With GGA-PBEsol, we obtain for Ru5Ni2Si4 [P3m1, no. 156] an E_f of -0.36 eV/atom.

With GGA-PBEsol, we obtain for Co7SnAl4 [P-3m1, no. 164] a calculated density of 7.380 g/cc, an average nearest-neighbor distance of 2.453 Å, an a-axis lattice constant of 4.010 Å, a c-axis lattice parameter of 10.33 Å and an average distance from the Co site to the atoms in its nearest-neighbour shell of 2.648 Å.

With GGA-PBEsol, we obtain for BeAg2GeTe3S [P1, no. 1] (at the lattice parameters of BeAg2SnTe3S) a threshold energy for strong absorption (10 per micrometer) of 1.058 eV, a R(589 nm) of 28.27 %, a refractive index n (λ = 589 nm) of 2.951, a k (589 nm) of 0.920, a refractive index n (λ = 193 nm) of 1.598 and a k (193 nm) of 1.968.

Calculations on KNbO3 [Amm2] (at 7.5 GPa) with r²SCAN yield an electron band mass of 0.46 m₀.

With HSE12s, we obtain for VNi2Se6 [C2/m, no. 12] a theoretical VBM–CBM gap of 0.00 eV.

With TM, we obtain for FeHfF6 [R-3, no. 148] a net spin moment of 0.50 Bohr magnetons per atom.

With DFT-LDA, we obtain for CFN [Imm2, no. 44] an electron band mass of 0.87 m₀.

With TASK, we obtain for PdS6Br2 [P-1, no. 2] a theoretical minimum vertical band gap of 1.386 eV.

With r²SCAN, we obtain for Ga2AlAs3 [C222, no. 21] a polycrystalline longitudinal elastic wave velocity vl of 5.353 km s⁻¹, a transverse elastic wave velocity in the polycrystal of 3.139 km s⁻¹ and an elastic Debye temperature θD of 365.3 K.

Calculations on Sc3Zr3MnSb2 [P-62m, no. 189] (at 1 GPa) with GGA-PBEsol yield a volumetric change of -1.155 %.

With DFT-LDA, we obtain for Ca2ScNbO6 [Fm-3m] a theoretical VBM–CBM gap of 2.73 eV.

With vdW-DF-C09, we obtain for Nb2ReS6 [Cm, no. 8] a mean density of states in a window of roughly ±0.2 eV centred on EF of 0.417 states/eV per atom.

Calculations on Pd2Ge [P4/nmm, no. 129] (+1.2% equibiaxial strain in (001)) with SG4 yield a V/N of 15.3 Å³ per atom.

Calculations on HgGa2O2Se2 [P1, no. 1] with r²SCAN yield a V/N of 20.1 Å³ per atom.

With DD-RSH-CAM, we obtain for C4H12Cl6O4Ta2 [P-1, no. 2] a theoretical VBM–CBM gap of 6.47 eV.

With r2SCAN+D3(BJ), we obtain for C4HN5 [P21/c] (+2.4% biaxial strain in the (010) plane) (remark: doubtful) a direction-averaged hole mass mh (harmonic mean) of 6.689 m₀.

Calculations on CaIn2Sb [P4/mmm, no. 123] (at 1.5 GPa) with DFT-LDA yield a mean density of states in a window of roughly ±0.2 eV centred on EF of 0.432 states/eV per atom and an average vF of 7.516 10⁵ m/s.

With r2SCAN+D3(BJ), we obtain for C6H4ClN3 [Fdd2, no. 43] a direction-averaged hole mass mh (harmonic mean) of 3.925 m₀.

Calculations on InCo2AsP [Fmm2, no. 42] with GGA-PBEsol yield a theoretical VBM–CBM gap of 0.00 eV.

Calculations on Hf2TaCo9 [R-3m, no. 166] with PET-OMat-S (machine-learned potential) yield a Hill-averaged shear modulus GH of 81.23 GPa, a polycrystalline Young's modulus (Hill) of 211.7 GPa, a C11 of 297.0 GPa, a C12 of 127.9 GPa, a C13 of 116.8 GPa and a C33 of 297.3 GPa.

Calculations on PuCo3C [Pm-3m] with GGA-PBEsol yield a mean density of states in a window of roughly ±0.2 eV centred on EF of 2.566 states/eV per atom, a spin polarization near EF of 85.92 %, a Hill-averaged shear modulus GH of 17.17 GPa, a polycrystalline Young's modulus (Hill) of 50.21 GPa, a C11 of 290.8 GPa and a C12 of 185.1 GPa.

Calculations on Sc2Cr2CSi2 [C2/m] with mBEEF yield a mean density of states in a window of roughly ±0.2 eV centred on EF of 0.336 states/eV per atom.

With HSE, we obtain for NiGe2SeTe2 [I4/mmm, no. 139] (at the lattice parameters of SnGe2SeTe2) a theoretical VBM–CBM gap of 0.00 eV.

Calculations on ordered W0.75Mo0.25O3 [I4mm, no. 107] (-1% equibiaxial strain in (110)) with GGA-PBEsol (remark: doubtful) yield an electron band mass of 0.23 m₀.

With GGA-PBEsol, we obtain for Ti2Co3Ge [P6_3/mmc, no. 194] a theoretical VBM–CBM gap of 0.00 eV.

Calculations on Ta2Ni3 [P4/nmm, no. 129] with EAM (force field) (remark: doubtful: it relaxed to a cell whose proportions differ from the given one's by over 8%) yield a V/N of 13.3 Å³ per atom.

Calculations on Ti4Co3 [R-3] with r²SCAN yield a theoretical VBM–CBM gap of 0.00 eV.

Calculations on SnH2F2 [C2/c, no. 15] (at 2 GPa) with DD-RSH-CAM yield a theoretical minimum vertical band gap of 7.957 eV.

With r²SCAN, we obtain for Pt2ZnGa2 [P-3m1, no. 164] a theoretical VBM–CBM gap of 0.00 eV.

With PBEsol+SOC, we obtain for MgIrRuFeC [Pmmm, no. 47] (remark: not the ground state) a net spin moment of 0.51 Bohr magnetons per atom.

Calculations on V2TiMoS8 [Pmm2] with PBEsol+SOC yield a mean density of states in a window of roughly ±0.4 eV centred on EF of 0.521 states/eV per atom, a maximum site-projected spin moment of 0.759 Bohr magnetons and a largest orbital moment magnitude on any atom of 0.002 Bohr magnetons.

Calculations on Co2PdFe4 [I4mm, no. 107] (-0.8% equibiaxial strain in (110)) with HSE yield a mean density of states in a window of roughly ±0.2 eV centred on EF of 0.326 states/eV per atom, a spin polarization near EF of -37.19 % and a maximum site-projected spin moment of 3.330 Bohr magnetons.